| Compound | Case | Theory | Remark | Result |
|---|---|---|---|---|
| α-quartz SiO2(10-10) with 7.6 vicinal silanols per nm² | ordered monolayer of the aminosilane C14H16F17NSi (O-H* + R-SiMe2(NMe2) → O-SiMe2R* + HNMe2, R = 1H,1H,2H,2H-perfluorodecyl), 2.55 molecules per nm², 2 per cell | optB88-vdW on rev-vdW-DF2 geometries | this kind of calculation missed its lab check; such changes were mostly too negative | surface-dipole contribution to the work function change on coating (vacuum-level step, no band bending) 0.15 eV |
| bare m-HfO2(001) surface | ordered monolayer of the carboxylic acid C8H8O2 (R-COOH → RCOO* + H*, R = benzyl, H* on a surface anion), 3.79 molecules per nm², 2 per cell | BEEF-vdW on rev-vdW-DF2 geometries | this kind of calculation missed its lab check; such changes were mostly too negative; the surface may rebuild to a lower form; includes a rearrangement of the surface | surface-dipole contribution to the work function change on coating (vacuum-level step, no band bending) -1.57 eV |
| bare monoclinic WO3(001) | ordered monolayer of the carboxylic acid C7HF5O2 (R-COOH → RCOO* + H*, R = pentafluorophenyl, H* on a surface anion), 1.84 molecules per nm², 1 per cell | optB88-vdW on rev-vdW-DF2 geometries | this kind of calculation missed its lab check; such changes were mostly too negative; protons moved, so the layer isn't quite the equation's product | surface-dipole contribution to the work function change on coating (vacuum-level step, no band bending) -0.81 eV |
| clean MgO(100) | ordered monolayer of the amine C8H19N (R-NH2 → RNH2*, R = octyl), 3.79 molecules per nm², 1 per cell | rev-vdW-DF2 | this kind of calculation missed its lab check; such changes were mostly too negative | surface-dipole contribution to the work function change on coating (vacuum-level step, no band bending) -1.37 eV |
| bare Rh(111) substrate | ordered monolayer of the thiol C11H24OS (R-SH → RS* + ½ H2, R = 11-hydroxyundecyl), 4.6 molecules per nm², 2 per cell | rev-vdW-DF2 | this kind of calculation missed its lab check; such changes were mostly too negative | ΔWF upon coating -2.34 eV |
| bare W(110) substrate | ordered monolayer of the thiol C18H38S (R-SH → RS* + ½ H2, R = octadecyl), 4.72 molecules per nm², 1 per cell | rev-vdW-DF2 | this kind of calculation missed its lab check; such changes were mostly too negative | ΔWF upon coating -2.16 eV |
| clean RuAl(110) | ordered monolayer of the amine C18H39N (R-NH2 → RNH2*, R = octadecyl), 5.32 molecules per nm², 2 per cell | r2SCAN+rVV10 on rev-vdW-DF2 geometries | this kind of calculation missed its lab check; r2SCAN+rVV10's magnetism here may be an artefact; such changes were mostly too negative; its size may be too small, as electrons may leak into the layer | ΔWF upon coating -3.29 eV |
| bare tetragonal SrTiO3(001), TiO2-ended | ordered monolayer of the alcohol C4H10O (R-OH → RO* + H*, R = butyl, H* on a surface anion), 3.3 molecules per nm², 1 per cell | r2SCAN+rVV10 on rev-vdW-DF2 geometries | this kind of calculation missed its lab check; such changes were mostly too negative | surface-dipole contribution to the work function change on coating (vacuum-level step, no band bending) -0.60 eV |
| bare Co(0001) substrate | ordered monolayer of the alkyne C20H38 (R-C≡CH → RCC* + ½ H2, R = octadecyl), 4.76 molecules per nm², 1 per cell | r2SCAN+rVV10 on rev-vdW-DF2 geometries | this kind of calculation missed its lab check; such changes were mostly too negative | ΔWF upon coating -1.44 eV |
| adsorbate-free rutile-type TiO2(110) | ordered monolayer of the alcohol C4H10O (R-OH → RO* + H*, R = butyl, H* on a surface anion), 2.61 molecules per nm², 1 per cell | BEEF-vdW on rev-vdW-DF2 geometries | this kind of calculation missed its lab check; sensitive to the slab's thickness; such changes were mostly too negative | surface-dipole contribution to the work function change on coating (vacuum-level step, no band bending) -1.35 eV |
| bare Mo(110) | ordered monolayer of the carboxylic acid C7H5F9O2 (R-COOH → RCOO* + ½ H2, R = 1H,1H,2H,2H-perfluorohexyl), 2.38 molecules per nm², 1 per cell | r2SCAN+rVV10 on rev-vdW-DF2 geometries | this kind of calculation missed its lab check; such changes were mostly too negative; a carboxylate has bent over, and binds through its carbon too | ΔWF upon coating 0.37 eV |
| clean GaN(10-10) | ordered monolayer of the carboxylic acid C12H24O2 (R-COOH → RCOO* + H*, R = undecyl, H* on a surface anion), 3.04 molecules per nm², 1 per cell | rev-vdW-DF2 | this kind of calculation missed its lab check; such changes were mostly too negative | surface-dipole contribution to the work function change on coating (vacuum-level step, no band bending) -1.16 eV |